Task: estimate the DFT-PBEsol result for ordered Ba1.5Ca0.5WO3F4 (space group #1).
Answer: mean interatomic distance between calcium and its 10 nearest neighbouring atoms 2.643 angstrom

Task: estimate the DFT-PBEsol result for Ca2WO3F4 (space group Cc).
Answer: mean interatomic distance between calcium and its 10 nearest neighbouring atoms 2.711 angstrom